Computed values

We ran r²SCAN on LiInSi (F-43m) and found that its average volume per atom is 20.2 Å^3/atom. We ran Boltzmann equation in PET-MAD, on a structure that the potential relaxed and DFT didn't on PtBe4Te4 (No. 215) (temperature: 300) and found that its average κ_L at 300 K (MLIP, BTE) is 2.30 W m-1 K-1, its κ_L along the highest-κ_L direction (BTE, MLIP, 300 K) is 2.30 W m-1 K-1, its phonon thermal conductivity κ_ph in the direction where it is lowest, from the Boltzmann equation with an ML potential at 300 K is 2.30 W m-1 K-1, its κ_L anisotropy (max/min) at 300 K from the phonon BTE with an ML potential is 1.00, its isotropic average of κ_l at 300 K in the absence of isotopic disorder (MLFF-based Boltzmann transport calculation) is 2.37 W m-1 K-1 and its mean frequency-normalised phonon linewidth at 300 K from MLIP-based Boltzmann transport is 3.88 %. We ran HSE06 on ZnBeS2 (I-42d) (temperature: 300) and found that its phonon thermal conductivity along c at 300 K from Boltzmann transport calculations with the HSE06 hybrid functional is 20.88 W m-1 K-1. When the (001) surface of Po5Te4I (C2/m) is calculated with r2SCAN+rVV10, the surface energy σ is 0.29 J m⁻². When CuAl2Si2As5 (C2) is calculated with DD-RSH-CAM with spin-orbit coupling, the theoretical E_g is 0.96 eV. When ScBiSr2O6 (No. 14) is calculated with G0W0 from r2SCAN (with r2SCAN's spin-orbit coupling added), the theoretical lowest direct G₀W₀ quasiparticle gap including SOC is 4.36 eV and the theoretical direct QP gap minus fundamental QP gap (G_0W_0, SOC included) is 0.05 eV. When Be4MgTe4S (No. 156) is calculated with r2SCAN+rVV10, the heat of formation is -0.70 eV atom⁻¹. When GaSrO3 (No. 221) is calculated with r²SCAN, the shear modulus is 32 GPa and the modulus of elasticity in tension is 91 GPa. When Ta4Cu2O11 (No. 15) (spin-restricted) is calculated with r2SCAN+U, the bulk modulus K is 205 GPa. When WAuCuTe4 (No. 40) is calculated with Boltzmann equation in r2SCAN+rVV10, the fraction of the phonon thermal conductivity carried by interband tunneling at 300 K (r2SCAN BTE) is 2.46 %, the κ_L anisotropy (max/min) at 300 K from the r²SCAN phonon BTE is 2.51, the lowest directional κ_L at 300 K (r2SCAN, phonon BTE) is 1.02 W m-1 K-1, the r2SCAN Boltzmann-equation mean phonon linewidth relative to frequency at 300 K is 1.55 % and the average lattice thermal conductivity at 300 K from the Boltzmann transport equation with r2SCAN is 1.97 W m-1 K-1. We ran HSE06 with spin-orbit coupling on TlSbTe2 (R-3m) and found that its bandgap calculated using HSE06 with SOC is 0.00 eV, its signed inversion gap at the HSE06 level (positive if normal, negative if inverted) is 0.01 eV and its topologically nontrivial band gap calculated with HSE06 is 0.00 eV. We ran r2SCAN, from the optical spectrum on MoVCaSrO6 (No. 4) (wavelength: 633, thickness: 10) and found that its free-carrier plasma frequency ω_p is 2.21 eV.